{"compound": "ZnCdMgSe₂S", "space_group": "No. 1", "system": "P1 configuration, 56% heteroatomic pairs", "method": "PBE0-1/3", "theoretical band gap [eV]": 3.7}
{"compound": "SnC", "space_group": "R3m", "method": "HSE", "theoretical band gap [eV]": 1.7}
{"compound": "CoBa₂B₂O₆", "space_group": "No. 166", "system": "ε_biax = +3.6% in the (0001) plane", "method": "r²SCAN", "theoretical band gap [eV]": 0.0}
{"compound": "CoPSe", "space_group": "P21/c", "system": "at 6 GPa", "method": "HSE", "theoretical band gap [eV]": 0.9}
{"compound": "C₂₈H₂₀N₂O₂S₂", "space_group": "No. 14", "system": "0.5 GPa", "method": "r2SCAN+D3(BJ)", "theoretical band gap [eV]": 1.3}
{"compound": "germanium diselenide", "space_group": "No. 43", "system": "sheared by +1.8% between the [100] and [010] axes", "observed": "unstrained GeSe2 (amorphous): optical gap 2.2 eV (optical absorption)", "method": "HSE", "theoretical band gap [eV]": 2.5}
{"compound": "NiFe", "space_group": "P42/mmc", "system": "started as Pmmm", "method": "HISS", "theoretical band gap [eV]": 0.0}
{"compound": "In₂SmO₄Cl", "space_group": "No. 123", "system": "at the lattice parameters of SmBi₂O₄Cl", "method": "SOGGA", "theoretical band gap [eV]": 0.0}
{"compound": "Ga₇N₂P₂As₃", "space_group": "No. 160", "method": "SG4", "theoretical band gap [eV]": 0.0}
{"compound": "C₃H₉ClSn", "space_group": "No. 11", "method": "rVV10", "theoretical band gap [eV]": 4.3}
{"compound": "TlKIn2O2", "space_group": "Cm", "system": "at 2 GPa", "method": "HSE", "theoretical band gap [eV]": 0.0}
{"compound": "TiSHCl", "space_group": "No. 160", "system": "at the lattice parameters of ZrSHCl", "method": "HSE06+D3(BJ)", "theoretical band gap [eV]": 1.9}